Computed values

Ba2 Hf1 O6 Tc1 in Fm3̄m, No. 225 by DFT-r2SCAN → mean atoms-in-molecules (AIM) charge on Ba 1.58 e, mean atoms-in-molecules (AIM) charge on Hf 2.64 e, mean atoms-in-molecules (AIM) charge on Tc 2.12 e, mean atoms-in-molecules (AIM) charge on O -1.32 e
Ce1 Rb1 Se2 in R3̄m, No. 166 by r²SCAN+rVV10 → mean atoms-in-molecules (AIM) charge on Rb 0.79 e, mean atoms-in-molecules (AIM) charge on Ce 1.82 e, mean atoms-in-molecules (AIM) charge on Se -1.30 e
ordered K₀.₄Na₀.₆H in C2/m, No. 12 by DFT-r2SCAN → mean atoms-in-molecules (AIM) charge on K 0.78 e, mean atoms-in-molecules (AIM) charge on Na 0.82 e, mean atoms-in-molecules (AIM) charge on H -0.81 e
Au1 La1 Sn2 in P2₁/m, No. 11 by DFT-r2SCAN → mean atoms-in-molecules (AIM) charge on La 1.55 e, mean atoms-in-molecules (AIM) charge on Au -1.13 e, mean atoms-in-molecules (AIM) charge on Sn -0.21 e
V2Co12P7 in P-6 by DFT-r2SCAN → mean atoms-in-molecules (AIM) charge on V 1.25 e, mean atoms-in-molecules (AIM) charge on Co 0.15 e, mean atoms-in-molecules (AIM) charge on P -0.61 e
Br5 Ge1 K2 Li1 in Cmc2₁, No. 36 by r²SCAN+rVV10 → mean atoms-in-molecules (AIM) charge on K 0.85 e, mean atoms-in-molecules (AIM) charge on Li 0.89 e, mean atoms-in-molecules (AIM) charge on Ge 1.01 e, mean atoms-in-molecules (AIM) charge on Br -0.72 e
Li2 Mn1 S6 Ti2 in C2/m, No. 12 by DFT-r2SCAN → mean atoms-in-molecules (AIM) charge on Li 0.90 e, mean atoms-in-molecules (AIM) charge on Mn 1.30 e, mean atoms-in-molecules (AIM) charge on Ti 1.89 e, mean atoms-in-molecules (AIM) charge on S -1.15 e
O17 Pb15 Ti1 in Pmm2, No. 25 by r²SCAN+rVV10 → mean atoms-in-molecules (AIM) charge on Pb 1.24 e, mean atoms-in-molecules (AIM) charge on Ti 2.26 e, mean atoms-in-molecules (AIM) charge on O -1.23 e
YScHf2As4 in P2/m by DFT-r2SCAN → mean atoms-in-molecules (AIM) charge on Y 1.74 e, mean atoms-in-molecules (AIM) charge on Sc 1.64 e, mean atoms-in-molecules (AIM) charge on Hf 1.79 e, mean atoms-in-molecules (AIM) charge on As -1.74 e
Ge4 La3 Pd2 Pt2 in Immm, No. 71 by DFT-r2SCAN → mean atoms-in-molecules (AIM) charge on La 1.61 e, mean atoms-in-molecules (AIM) charge on Pd -0.93 e, mean atoms-in-molecules (AIM) charge on Pt -0.92 e, mean atoms-in-molecules (AIM) charge on Ge -0.28 e
Ac1 Cs2 S4 Y1 in P2/m, No. 10 by r²SCAN+rVV10 → mean atoms-in-molecules (AIM) charge on Cs 0.79 e, mean atoms-in-molecules (AIM) charge on Y 2.05 e, mean atoms-in-molecules (AIM) charge on Ac 2.05 e, mean atoms-in-molecules (AIM) charge on S -1.42 e
Na1 Te4 Ti1 V1 in P1, No. 1 by r²SCAN+rVV10 → mean atoms-in-molecules (AIM) charge on Na 0.85 e, mean atoms-in-molecules (AIM) charge on Ti 1.50 e, mean atoms-in-molecules (AIM) charge on V 1.14 e, mean atoms-in-molecules (AIM) charge on Te -0.87 e
NaEuBO3 in C2/m by DFT-r2SCAN → mean atoms-in-molecules (AIM) charge on Na 0.87 e, mean atoms-in-molecules (AIM) charge on Eu 1.59 e, mean atoms-in-molecules (AIM) charge on B 2.37 e, mean atoms-in-molecules (AIM) charge on O -1.61 e
Co1 La3 Mg1 in Pm3̄m, No. 221 by DFT-r2SCAN → mean atoms-in-molecules (AIM) charge on La 0.81 e, mean atoms-in-molecules (AIM) charge on Mg -1.06 e, mean atoms-in-molecules (AIM) charge on Co -1.38 e
Ir2 Sr1 Ta1 Ti1 in I4̄m2, No. 119 by DFT-r2SCAN → mean atoms-in-molecules (AIM) charge on Sr 1.35 e, mean atoms-in-molecules (AIM) charge on Ti 1.40 e, mean atoms-in-molecules (AIM) charge on Ta 1.18 e, mean atoms-in-molecules (AIM) charge on Ir -1.97 e
β-GaSe in P63/mmc by r²SCAN+rVV10 → mean atoms-in-molecules (AIM) charge on Ga 0.73 e, mean atoms-in-molecules (AIM) charge on Se -0.73 e
Ge1 Ir2 La1 in I4₁/amd, No. 141 by DFT-r2SCAN → mean atoms-in-molecules (AIM) charge on La 1.65 e, mean atoms-in-molecules (AIM) charge on Ir -0.97 e, mean atoms-in-molecules (AIM) charge on Ge 0.28 e
Li₃SbS₃ (lithium thioantimonite) in Pna2₁, No. 33 by DFT-r2SCAN → mean atoms-in-molecules (AIM) charge on Li 0.89 e, mean atoms-in-molecules (AIM) charge on Sb 1.19 e, mean atoms-in-molecules (AIM) charge on S -1.29 e
Br1 Ca1 I2 K1 in P2₁/m, No. 11 by r²SCAN+rVV10 → mean atoms-in-molecules (AIM) charge on K 0.85 e, mean atoms-in-molecules (AIM) charge on Ca 1.53 e, mean atoms-in-molecules (AIM) charge on I -0.79 e, mean atoms-in-molecules (AIM) charge on Br -0.81 e
C₂₆H₁₉N₃O₆ in C2, No. 5 by r²SCAN+rVV10 → mean atoms-in-molecules (AIM) charge on C 0.33 e, mean atoms-in-molecules (AIM) charge on H 0.15 e, mean atoms-in-molecules (AIM) charge on O -1.23 e, mean atoms-in-molecules (AIM) charge on N -1.33 e
F6 Sn2 V1 in C2/m, No. 12 by r²SCAN+U+rVV10 → mean atoms-in-molecules (AIM) charge on Sn 1.61 e, mean atoms-in-molecules (AIM) charge on V 1.62 e, mean atoms-in-molecules (AIM) charge on F -0.81 e
Ag4 La3 Mg2 in C2/m, No. 12 by DFT-r2SCAN → mean atoms-in-molecules (AIM) charge on La 1.27 e, mean atoms-in-molecules (AIM) charge on Mg 1.23 e, mean atoms-in-molecules (AIM) charge on Ag -1.57 e
Mo3Al4Si2 in C2 by DFT-r2SCAN → mean atoms-in-molecules (AIM) charge on Mo -1.20 e, mean atoms-in-molecules (AIM) charge on Al 1.35 e, mean atoms-in-molecules (AIM) charge on Si -0.90 e
C2H2KN5O2 in P21/c by r²SCAN+rVV10 → mean atoms-in-molecules (AIM) charge on K 0.88 e, mean atoms-in-molecules (AIM) charge on C 1.04 e, mean atoms-in-molecules (AIM) charge on O -0.58 e, mean atoms-in-molecules (AIM) charge on N -0.43 e, mean atoms-in-molecules (AIM) charge on H 0.18 e
Cl6 Cs1 In1 Mn2 in C2/c, No. 15 by r²SCAN+U+rVV10 → mean atoms-in-molecules (AIM) charge on Cs 0.87 e, mean atoms-in-molecules (AIM) charge on Mn 1.41 e, mean atoms-in-molecules (AIM) charge on In 0.79 e, mean atoms-in-molecules (AIM) charge on Cl -0.75 e
Au3 Ba2 Sb4 Sn1 in P4̄m2, No. 115 by r²SCAN+rVV10 → mean atoms-in-molecules (AIM) charge on Ba 1.34 e, mean atoms-in-molecules (AIM) charge on Au -0.74 e, mean atoms-in-molecules (AIM) charge on Sn 0.06 e, mean atoms-in-molecules (AIM) charge on Sb -0.13 e
Ba1 Cl8 Pb1 Sr2 in Pmmm, No. 47 by r²SCAN+rVV10 → mean atoms-in-molecules (AIM) charge on Ba 1.62 e, mean atoms-in-molecules (AIM) charge on Sr 1.66 e, mean atoms-in-molecules (AIM) charge on Pb 1.39 e, mean atoms-in-molecules (AIM) charge on Cl -0.79 e
Y₃Cu₂CmO₈ in P4mm, No. 99 by r²SCAN+U → mean atoms-in-molecules (AIM) charge on Y 2.22 e, mean atoms-in-molecules (AIM) charge on Cu 1.05 e, average Bader charge of Cm 2.08 e, mean atoms-in-molecules (AIM) charge on O -1.36 e
Fe1 Si1 Zr1 in P4/nmm, No. 129 by DFT-r2SCAN → mean atoms-in-molecules (AIM) charge on Zr 1.39 e, mean atoms-in-molecules (AIM) charge on Fe -0.01 e, mean atoms-in-molecules (AIM) charge on Si -1.39 e
Cu3 Na5 O16 P4 in P1̄, No. 2 by DFT-r2SCAN → mean atoms-in-molecules (AIM) charge on Na 0.89 e, mean atoms-in-molecules (AIM) charge on Cu 1.34 e, mean atoms-in-molecules (AIM) charge on P 3.85 e, mean atoms-in-molecules (AIM) charge on O -1.49 e
ordered Ba₀.₅Sr₀.₅PtGa in P3̄m1, No. 164 by DFT-r2SCAN → mean atoms-in-molecules (AIM) charge on Ba 1.27 e, mean atoms-in-molecules (AIM) charge on Sr 1.41 e, mean atoms-in-molecules (AIM) charge on Pt -1.48 e, mean atoms-in-molecules (AIM) charge on Ga 0.14 e
Ca2AgGa6Sn in P-4m2 by DFT-r2SCAN → mean atoms-in-molecules (AIM) charge on Ca 1.41 e, mean atoms-in-molecules (AIM) charge on Ag -0.49 e, mean atoms-in-molecules (AIM) charge on Ga -0.36 e, mean atoms-in-molecules (AIM) charge on Sn -0.15 e